Computed values

Hf4SiGe3 (Pm-3m) | MS2 (remark: doubtful: it includes the strain energy of another functional's geometry) | energy of mixing from HfSi and HfGe in the Fm-3m structure 0.157 meV/atom